Computed values

Pb2HfRuO6 [I4/m], +2.4% (110) biaxial strain, out-of-plane dimension fixed
functional: DFT (PBEsol)
remark: doubtful
E(ε) − E(0): 19.07 meV atom⁻¹

Ni2In3 [P-3m1], -1% biaxial strain parallel to (0001)
functional: DFT-LDA
remark: doubtful
E(ε) − E(0): 2.178 meV atom⁻¹

TiWN2 [R-3m], under an applied pressure of 6 GPa
functional: DFT (PBEsol)
cell parameter a: 2.961 Å
c-axis lattice parameter: 14.94 Å
mass density: 11.41 g cm⁻³
average distance from each atom to its closest neighbor: 2.098 Å
shortest Ti nearest-neighbour distance: 2.080 Å
first-shell Ti bond distance (max.): 2.080 Å

TeSnO4 [Cmmm]
functional: DFT (PBEsol)
calculated direct band gap: 1.747 eV